DFT results

At the r2SCAN+rVV10 level, the reaction 2 PC8H18O3* → PC8H18O2* + PC8H17O3* + HO* at a full inhibitor layer of octylphosphonic acid (bound by OctPO3H2 → PC8H18O3* + ½ H2; 5.4 per nm²) on bare Cu(111) (1.48 nm² cell) (remark: other bonds change too) shows a Bader charge of the reacting Cu atom at the transition state of 0.04 e, a Bader charge of the reacting P atom at the transition state of 2.52 e and a Bader charge of the reacting O atom at the transition state of -1.16 e.
At the r2SCAN+rVV10 level, the reaction O-H* + Cu(dmap)2 → O-Cu(dmap)* + Hdmap (Cu(dmap)2 = bis(1-dimethylamino-2-propoxo)copper) at a full inhibitor layer of (dimethylamino)trimethylsilane (bound by SiMe3(NMe2) + H* → SiC3H9* + C2H7N; 2.8 per nm²), less one molecule per cell, on amorphous SiO2 surface with an OH density of 4.1 nm⁻² (simulation cell cross-section 1.45 nm²) (remark: an unconfirmed saddle; one patch of a glass that a learned potential made; the slab has a lower form) shows a Bader charge of the reacting Cu atom at the transition state of 1.12 e.